Simulation summary

ωB97M-V//ωB97X-D3(BJ) gives the gas-phase dissociative electron attachment e⁻ + VCl3(NHMe) → VCl2(NHMe)⁻ + Cl (remark: not checked against measurements) a 0 K thermochemical limit for the reaction of 1.25 eV.
PBE0-D3(BJ)//ωB97X-D3(BJ) gives the gas-phase dissociative ionization e⁻ + SnEt2Cl → SnEt2 + Cl⁺ + 2 e⁻ (remark: not checked against measurements) a 0 K thermochemical limit for the reaction of 16.14 eV.
B2GP-PLYP-D3(BJ)//ωB97X-D3(BJ) predicts that the process ClF<sub>3</sub>(g) + e⁻ → ClF<sub>2</sub>(g) + F⁺(g) + 2e⁻ (remark: not checked against measurements) has a 0 K thermochemical limit for the reaction of 19.22 eV.
ωB97M-V//ωB97X-D3(BJ) predicts that the gas-phase ion-pair formation e⁻ + Nb(NMe2)2 → Nb(NMe2)⁺ + NMe2⁻ + e⁻ (remark: not checked against measurements) has a 0 K thermochemical limit for the reaction of 9.01 eV.
r2SCAN-D4//ωB97X-D3(BJ) gives the gas-phase dissociative electron attachment e⁻ + MoO2Cl(OtBu) → MoO2Cl⁻ + OtBu (remark: not checked against measurements; a ground state's spin is unsure) a 0 K thermochemical limit for the reaction of 2.06 eV.
CCSD(T)//ωB97X-D3(BJ) gives the gas-phase dissociative electron attachment e⁻ + MoO2MeCl → Mo(O)MeCl⁻ + O (remark: not checked against measurements; some of this molecule's thresholds have a large triples correction) a 0 K thermochemical limit for the reaction of 4.90 eV.
ωB97M-V//ωB97X-D3(BJ) predicts that the gas-phase dissociative electron attachment e⁻ + MoOF4 → MoF4⁻ + O (remark: not checked against measurements; unsure, as CCSD(T) disagrees) has a 0 K thermochemical limit for the reaction of 3.12 eV.
r2SCAN-D4//ωB97X-D3(BJ) gives the gas-phase dissociative electron attachment e⁻ + Ti(SiH3)(OMe)3 → Ti(SiH3)(OMe)2⁻ + OCH3 (remark: not checked against measurements) a 0 K thermochemical limit for the reaction of 3.58 eV.